formula & case & method & remark & result \\
\hline
polar orthorhombic (Pca21) HfO2 with Y on 6.25% of the cation sites and compensating vacancies on 1.56% of the O sites, with the dopants filling adjacent cation planes in turn, normal to the polar phase's c axis & stress-free, Hf30Y2O63 cell, uniform polarization reversal through the tetragonal structure & DFT (LDA) & the same calculation in r2SCAN+rVV10 missed its lab check; real films switch at far lower fields & intrinsic switching field from the maximum slope of the energy path, forward 13.8 MV/cm; E$_c$,int from the path's maximum slope, backward direction 13.3 MV/cm \\
t-KNbO$_3$(001) (space group P4mm) between TiN(001) electrodes in short circuit & 17 cation planes thick, ending in KO, rock-salt TiN strained to fit the film, started as one domain, polarity named as it started & TASK on r2SCAN+rVV10 geometries & not checked against measurements; the electrode is strained by up to 6.0%; the film split into two opposed domains, so its polarization and field are only means; carriers spilled into the film in r2SCAN+rVV10, so barriers and fields reflect a pinned band edge, not the interface; rough, as the potential in the film isn't linear & through-thickness electric field in the film (positive along P, negative against it) 0.1 MV/cm \\
β-Si$_3$N$_4$ & O in an interstitial position neighboring a Hf dopant on a Si site, μ$_{tot}$(q = 0) = 0 μB, μ$_{tot}$(q = -1) = 1 μB & DFT-r2SCAN & a lower electronic state was found; one charge is never the lowest (negative U); such energies were too low in their lab check & photon energy of vertical emission on electron capture at charge 0, if radiative 0.09 eV; vertical absorption energy for exciting a valence band electron to the defect at charge 0 4.90 eV \\
H-capped GaP(001)-2×2 & neutral Bi atom on P's site, dimers with one H each, 1.18 nm² simulation cell & r2SCAN+rVV10 & - & mean length of the Bi atom's bonds to the host (in the top atomic layer (a threefold site next to one anion)) 2.71 Å; average Bi–host bond length for Bi in the third atomic layer 2.65 angstrom; average bond length between Bi and its host neighbors in the fifth atomic layer 2.60 angstrom; mean length of the Bi atom's bonds to the host (in the seventh atomic layer) 2.61 Å; average Bi–host bond length, ninth atomic layer 2.60 angstrom \\
reaction Ru(CH2CHCHCH2)(PhEt)* → Ru(cyclo[C(CHCH3)CHCHCHCHCH])(CH2CHCHCH2)* + H* on Ru(0001) precovered with 7.5 CO per nm² & 1.59 nm² cell, PhEt: ethylbenzene & harmonic transition-state theory on r2SCAN+rVV10//rev-vdW-DF2 & the same calculation in rev-vdW-DF2 missed its lab check on clean surfaces' barriers; may be too fast, as any rise to the separated fragments isn't counted & log10 γ (reaction probability per gas-phase collision with the surface, no blocking by the layer, 300 °C) 0.0 \\
reaction of the NH$_2$O⁻ anion with SiH(OH)$_2$–GeH$_3$ (model compound for SiGe) that cleaves the Si–Ge linkage in water & associative pathway, 3 additional explicit waters, etchant concentration 1 mol/L & ωB97M-V/C-PCM//B3LYP-D4 & this method missed its lab check & Gibbs energy change ΔG for forming the prereaction complex from the separated reactants at 25 °C -36.4 kJ/mol; relative Gibbs energy of TS1 (Si-O formation, 25 °C, separated reactants taken as zero) 4.6 kJ/mol; G$_{rel}$ of the 1st intermediate (adduct, T = 25 °C, referenced to separated reactants) -20.7 kJ/mol; relative free energy of TS2 at 25 °C (Si-Ge cleavage, separated reactants taken as zero) -20.5 kJ/mol; G$_{rel}$ of intermediate 2 after bond scission and attachment of a new group to the center (25 °C, reference: separated reactants) -62.9 kJ/mol; free energy of the third activated complex (H transfer) relative to the sum of the individual reactant free energies at 25 °C -45.9 kJ/mol \\
reaction Al(CH3)2Cl* → Al(CH3)2* + Cl* on Al-terminated γ-TiAl(110) precovered with 8.8 CH3 per nm² & 1.37 nm² surface supercell & harmonic transition-state theory on optB88-vdW//rev-vdW-DF2 & the same calculation in rev-vdW-DF2 missed its lab check on clean surfaces' barriers; the surface itself rearranges; the layer rearranges into a lower form than its reference; an adsorbed state may be short-lived; the layer has a lower arrangement that the search missed; the barrier may be too high, as the path starts above the reactants' lowest state; the saddle has no imaginary mode on a rigid slab; counts from the reactant's rearranged layer; the top may be too high, as its layer is in a higher form than the reactant's; the search may have missed a lower arrangement of the layer; may include a further rebuilding of the surface; the layer is metastable; may be too fast, as any rise to the separated fragments isn't counted & log10(k$_1$/s⁻¹), forward step, T = 200 °C -2.8; log10(k$_1$/s⁻¹), forward step, T = 300 °C 0.0; log10(k$_1$/s⁻¹), forward step, T = 400 °C 1.9 \\
Si diffusion along the Σ3 (112)[1-10] symmetric tilt grain boundary in fcc Ir & - & DFT-r2SCAN & this method missed its lab check; may depend on the cell's width & activation energy difference relative to bulk diffusion, along the easiest direction -0.85 eV; activation energy in the easiest direction minus the bulk value, plus the segregation energy -1.35 eV \\
amorphous In-Zn oxide (In:Zn = 2:1) & In atom (bonded to 5 O; to 6 O without the defect; 2.38 Å from the defect) at an O vacancy (charge +2; the missing O was bonded to 4 In; nearest metals In at 2.4 Å, In at 2.4 Å, In at 2.7 Å, In at 2.9 Å and Zn at 3.6 Å) & DFT-r2SCAN & not checked against measurements; a learned potential made the glass; without the cell's charged background, about 0.2 eV higher per unit of positive charge; with the core hole its sign may differ & initial-state In 1s binding energy relative to the average for indium in the defect-free film 0.48 eV; In 1s BE shift (initial state only, same atom, defective minus pristine) 0.36 eV \\
borosilicate glass with four B to 15 Si (modelled as Si30B8O72) & reaction B-O + H2 → B-H + H-O of one molecule with one B-O bond, at one 1.38 Å bond picked for a low product, with the attacked B bonded to 3 O, and the leaving O to 2 B at an angle of 130° to the bond & r2SCAN+rVV10 & the glass is a bond-switching model & zero-point energy correction to the pre-reaction complex energy (relative to the free gas and the empty glass) 0.02 eV; ΔZPE‡ relative to the separated gas molecule and glass host 0.12 eV; ZPE(products) − ZPE(free reactant molecule) − ZPE(empty glass) 0.27 eV \\
rearranged amorphous SiO$_2$ with free OH groups after adsorption of 1.4 HF/nm² & surface unit cell of 1.45 nm² & r2SCAN+rVV10 & a rebuilt layer, which a real surface needn't reach; one patch of a glass that a learned potential made & N$_{broken}$ (back bonds, per cell) 6 \\
zinc-blende Si$_{0.5}$Ge$_{0.5}$ & Si monovacancy neighboring a Sn dopant on a Ge site, an ordered alloy, charge +1, spin 1/2, about Cs symmetry, nucleus: Sn with 3 Si at 2.68 to 2.71 Å, part of the defect, 3.21 Å from the atom with the most spin & r2SCAN on HSE06 geometries & sensitive to the k-mesh & atomic spin population (Voronoi partitioning) -0.013 electrons \\
Sn–O bond cleavage in Sn(CH$_3$)(OH)$_2$-OSn(OH)$_2$CH$_3$ (tin-oxo photoresist cluster model) by H$_3$PO$_4$ in aqueous solution & 3 additional explicit water molecules, 1 M etchant, pathway in which the metal first binds the incoming group & LC-ωPBE-D3(BJ)/SMD//B3LYP-D4 & this method missed its lab check; a deeper minimum may come first, from which it would be higher; rough, as its top isn't a saddle; the metal has fewer neighbors than in many solids, so may react far more easily than its film; the metal may hold too few waters; ωB97M-V's barriers on metals are below measured ones; forms with a further bridge, which can be much lower, were left out & activation free energy at 25 °C (largest rise from the reactants or any earlier minimum) 28.1 kJ/mol \\
Mo(110), with half a layer of O in threefold hollows (2×1), then modified (added F: 7.2 per nm²) & recoil ejection of MoO from the surface, kick along the outward normal to the group MoO as a whole with ligands that it shared with its neighbours, which has 10 Mo-Mo, 1 Mo-F, 1 Mo-O and 2 O-Mo bonds to the surface and whose Mo lies 1.42 Å below the highest atom, 1.12 nm² cell at 0 K & DFT-r2SCAN & this method missed its lab check on differences between elements' cohesive energies & unrelaxed removal energy of neutral MoO (all atoms fixed) 10.75 eV \\
amorphous oxide with a metal composition of In:Ga:Zn = 2:1:2 & O atom (bonded to 2 In and 2 Ga at 1.84 to 2.23 Å), pristine structure from quench run 6 & DFT-r2SCAN & such values missed their lab check; a learned potential made the glass & ¹⁷O quadrupolar coupling constant C_Q 2.34 MHz; EFG tensor asymmetry 0.63 \\
wurtzite AlN & Al monovacancy neighboring a Zr dopant on an Al site, charge +1, spin 3/2, about Cs symmetry, nucleus: N with 3 Al at 1.87 to 1.89 Å, with the most spin, mean of 2 alike & PBEsol on HSE06 geometries & the ground state is unsure & isotropic hyperfine parameter A$_{iso}$ of ¹⁴N 7.03 MHz; axial part b of the ¹⁴N hyperfine interaction (A∥ = a$_{iso}$ + 2b) 10.8 MHz; quadrupolar coupling constant C$_Q$ for nitrogen-14 4.74 MHz; atomic spin population (Voronoi partitioning) 0.730 electrons \\